Calculated properties

compound	system	theory	remark	result
oxygen vacancy near the a-SiO2/β-Ga2O3(-201) interface	2.9 Å into the β-Ga2O3 from interface 1, total charge +2, reaction: H in the O vacancy + H on a nearby anion → the vacancy + H2	HISS	one path at one site in one model; not checked against measurements	forward barrier 0.66 eV; reverse barrier 0.46 eV; reaction energy (final less initial state) 0.21 eV
a-In–Ga–Zn–O with cation ratio In:Ga:Zn = 3:2:1	In atom (bonded to 5 O; 3.89 Å from the defect) at an O vacancy holding two H (charge 0; as two H on metals; the missing O was bonded to 2 In, 1 Ga and 1 Zn; nearest metals Zn at 1.7 Å, Ga at 2.0 Å, In at 2.8 Å, In at 2.8 Å and In at 3.2 Å)	LAK on r2SCAN geometries	such values missed their lab check, which had only other elements; a learned potential made the glass; includes a lasting rearrangement of the glass	quadrupole coupling C_Q of ¹¹⁵In 268 MHz